Simulation summary

[DFT (r2SCAN)] Nb segregant at the Σ11 (113)[1-10] STGB in fcc Cu, one segregated atom for every 0.85 nm² of boundary (remark: not checked against measurements): segregation energy to the free surface, referenced to a substitutional solute in bulk Cu, most favourable site on either fracture surface (negative favours segregation) = -0.30 eV